DFT results

* amorphous SiO<sub>2</sub> with a free OH density of 1.4 nm⁻², etch step (*O)2SiF2 + HCl(g) → (*O)SiClF2 + *OH (HCl breaking the Si-O back bond; once the site has reacted with 1 HF), Si site, starting coordination 2 F (1.58, 1.58 Å) + 2 O (1.59, 1.60 Å), rupture of the 1.60 Å bond, lateral cell area 1.45 nm²: transition-state theory on HSE06-D3(BJ)//r²SCAN+rVV10 (remark: r2SCAN+rVV10 missed its lab check on barriers; one patch of a glass that a learned potential made; one site of one small amorphous model; the surface is metastable, as it has a lower form) log₁₀ of the barrier-crossing rate (s⁻¹ per free site) from the gas phase at 25 °C and 1 Torr -12.4, log₁₀ of the barrier-crossing rate (s⁻¹ per free site) from the gas phase at 250 °C and 1 Torr -6.1, log₁₀ of the barrier-crossing rate (s⁻¹ per free site) from the gas phase at 600 °C and 1 Torr -2.7, log10(k/s⁻¹) for barrier crossing from the adsorbed state at 25 °C -8.3, log10(k/s⁻¹) for barrier crossing from the adsorbed state at 250 °C 0.1, log10(k/s⁻¹) for barrier crossing from the adsorbed state at 600 °C 4.6